{"formula": "GaAl2P3", "sg": "Cc", "case": "Mg replacing Al (Mg_Al), 4a (0.5, 0.08, 0.5), allowed μ_i giving the lowest defect ΔH_f", "xc": "r2SCAN with HSE06 band edges", "defect formation energy at the valence band maximum (q = 0) [eV]": 1.77, "defect formation energy at the valence band maximum (q = -1) [eV]": 1.85}